Within MACE-MPA-0 (machine-learned potential), a (110) slab of Ba-Ca compound Ba₅Ca (Amm2) (9.1 Å thin film) (remark: doubtful: the cells may differ in a second way, such as a distortion that only some of them made, so their differences needn't come from the stated change) is found to have a surface energy σ of 0.27 J/m^2. The (010) surface of AgZnInTe3 (Cm) (6.7 Å film) was studied in r2SCAN meta-GGA, where its surface energy σ equals 0.30 J/m^2.